Simulation summary

## In + Xe system (two neutral atoms in free space), lowest electronic state found, relative to the separated-atom limit
scalar-relativistic LDA results
remark: not checked against measurements
interaction energy at a separation of 0.8 Å: 747.7 eV
interaction energy at a separation of 0.9 Å: 476.3 eV
interaction energy at a separation of 1 Å: 303.5 eV
interaction energy at a separation of 1.1 Å: 196.2 eV
interaction energy at a separation of 1.2 Å: 129.7 eV
interaction energy at a separation of 1.3 Å: 87.74 eV

## Mn + Kr system (two neutral atoms in free space), lowest electronic state found, relative to the separated-atom limit
scalar-relativistic Hartree-Fock results
remark: not checked against measurements
interaction energy at a separation of 1.2 Å: 58.07 eV
interaction energy at a separation of 1.3 Å: 40.58 eV
interaction energy at a separation of 1.4 Å: 28.57 eV
interaction energy at a separation of 1.5 Å: 20.40 eV
interaction energy at a separation of 1.6 Å: 14.76 eV
interaction energy at a separation of 1.8 Å: 7.896 eV

## Mn + Ag system (two neutral atoms in free space), lowest electronic state found, relative to the separated-atom limit
scalar-relativistic Hartree-Fock results
remark: not checked against measurements
interaction energy at a separation of 0.25 Å: 11899.9 eV
interaction energy at a separation of 0.3 Å: 7630.6 eV
interaction energy at a separation of 0.35 Å: 5131.2 eV
interaction energy at a separation of 0.4 Å: 3575.2 eV
interaction energy at a separation of 0.45 Å: 2568.6 eV
interaction energy at a separation of 0.5 Å: 1897.8 eV

## Cr + Bi system (two neutral atoms in free space), lowest electronic state found, relative to the separated-atom limit
scalar-relativistic CCSD(T) results
remark: not checked against measurements
interaction energy at a separation of 1 Å: 200.7 eV

## Rh + Lu system (two neutral atoms in free space), lowest electronic state found, relative to the separated-atom limit
scalar-relativistic r²SCAN results
remark: not checked against measurements
interaction energy at a separation of 0.35 Å: 10621.8 eV
interaction energy at a separation of 0.4 Å: 7252.2 eV
interaction energy at a separation of 0.45 Å: 5054.2 eV
interaction energy at a separation of 0.5 Å: 3538.6 eV
interaction energy at a separation of 0.6 Å: 1861.0 eV
interaction energy at a separation of 0.7 Å: 1050.9 eV

## Ni + Tl system (two neutral atoms in free space), lowest electronic state found, relative to the separated-atom limit
scalar-relativistic LDA results
remark: not checked against measurements
interaction energy at a separation of 0.35 Å: 7974.5 eV
interaction energy at a separation of 0.4 Å: 5442.8 eV
interaction energy at a separation of 0.45 Å: 3843.6 eV
interaction energy at a separation of 0.5 Å: 2769.5 eV
interaction energy at a separation of 0.6 Å: 1464.6 eV
interaction energy at a separation of 0.7 Å: 809.6 eV

## Lu + Au system (two neutral atoms in free space), lowest electronic state found, relative to the separated-atom limit
scalar-relativistic CCSD(T) results
remark: not checked against measurements
interaction energy at a separation of 1.4 Å: 45.21 eV
interaction energy at a separation of 1.5 Å: 28.38 eV
interaction energy at a separation of 1.6 Å: 17.25 eV
interaction energy at a separation of 1.8 Å: 5.099 eV
interaction energy at a separation of 2 Å: -0.276 eV
interaction energy at a separation of 2.2 Å: -2.635 eV

## H + Zn system (two neutral atoms in free space), lowest electronic state found, relative to the separated-atom limit
scalar-relativistic Hartree-Fock results
remark: not checked against measurements
interaction energy at a separation of 0.25 Å: 406.4 eV
interaction energy at a separation of 0.3 Å: 261.1 eV
interaction energy at a separation of 0.35 Å: 174.2 eV
interaction energy at a separation of 0.4 Å: 120.5 eV
interaction energy at a separation of 0.45 Å: 86.11 eV
interaction energy at a separation of 0.5 Å: 63.31 eV

## V + Cr system (two neutral atoms in free space), lowest electronic state found, relative to the separated-atom limit
scalar-relativistic MP2 results
remark: not checked against measurements
interaction energy at a separation of 0.6 Å: 524.9 eV
interaction energy at a separation of 0.7 Å: 275.0 eV
interaction energy at a separation of 0.8 Å: 148.5 eV
interaction energy at a separation of 0.9 Å: 81.30 eV

## As + Os system (two neutral atoms in free space), lowest electronic state found, relative to the separated-atom limit
scalar-relativistic MP2 results
remark: not checked against measurements; lacks spin-orbit coupling, which matters here
interaction energy at a separation of 1 Å: 193.8 eV
interaction energy at a separation of 1.1 Å: 121.5 eV
interaction energy at a separation of 1.2 Å: 75.51 eV
interaction energy at a separation of 1.3 Å: 46.67 eV
interaction energy at a separation of 1.4 Å: 27.99 eV
interaction energy at a separation of 1.5 Å: 15.43 eV

## S + Pd system (two neutral atoms in free space), lowest electronic state found, relative to the separated-atom limit
scalar-relativistic CCSD(T) results
remark: not checked against measurements
interaction energy at a separation of 2 Å: -2.571 eV

## Cs + Ir system (two neutral atoms in free space), lowest electronic state found, relative to the separated-atom limit
scalar-relativistic PBE0 results
remark: not checked against measurements; lacks spin-orbit coupling, which matters here
interaction energy at a separation of 1.2 Å: 133.5 eV
interaction energy at a separation of 1.3 Å: 84.30 eV
interaction energy at a separation of 1.4 Å: 52.93 eV
interaction energy at a separation of 1.5 Å: 32.75 eV
interaction energy at a separation of 1.6 Å: 19.70 eV
interaction energy at a separation of 1.8 Å: 5.945 eV

## As + Re system (two neutral atoms in free space), lowest electronic state found, relative to the separated-atom limit
scalar-relativistic LDA results
remark: not checked against measurements
interaction energy at a separation of 0.35 Å: 8487.6 eV
interaction energy at a separation of 0.4 Å: 5776.7 eV
interaction energy at a separation of 0.45 Å: 4066.1 eV
interaction energy at a separation of 0.5 Å: 2918.5 eV
interaction energy at a separation of 0.6 Å: 1524.7 eV
interaction energy at a separation of 0.7 Å: 838.4 eV

## Be + Mn system (two neutral atoms in free space), lowest electronic state found, relative to the separated-atom limit
scalar-relativistic Hartree-Fock results
remark: not checked against measurements
interaction energy at a separation of 0.35 Å: 622.2 eV
interaction energy at a separation of 0.4 Å: 443.7 eV
interaction energy at a separation of 0.45 Å: 327.9 eV
interaction energy at a separation of 0.5 Å: 248.7 eV
interaction energy at a separation of 0.6 Å: 146.8 eV
interaction energy at a separation of 0.7 Å: 87.14 eV

## O + Mg system (two neutral atoms in free space), lowest electronic state found, relative to the separated-atom limit
scalar-relativistic Hartree-Fock results
remark: not checked against measurements
interaction energy at a separation of 1.3 Å: 4.438 eV
interaction energy at a separation of 1.4 Å: 1.816 eV
interaction energy at a separation of 1.5 Å: 0.317 eV

## an isolated pair of neutral Mg and Ar atoms, lowest electronic state found, relative to the separate atoms
scalar-relativistic ωB97M-V results
remark: not checked against measurements
interaction energy at a separation of 1.5 Å: 11.24 eV
interaction energy at a separation of 1.6 Å: 7.861 eV
interaction energy at a separation of 1.8 Å: 4.038 eV
interaction energy at a separation of 2 Å: 2.247 eV
interaction energy at a separation of 2.2 Å: 1.341 eV
interaction energy at a separation of 2.4 Å: 0.831 eV